First-principles data

anisotropic Eliashberg theory in r2SCAN gives Al₂NY₆ (Fm-3m) an anisotropic Migdal–Eliashberg critical temperature Tc (r²SCAN, SOC-corrected where applicable) of 5.2 K.

derived from AMSET without the carriers' screening of phonons (r2SCAN's bands fitted to HSE06's, with spin-orbit coupling), and from the phonons' Boltzmann equation (r2SCAN+rVV10) predicts that AgAlTe₄Zn₂ (I-42m) has a p-type zT_max at 600 K with κ_lat extrapolated from 300 K of 0.36.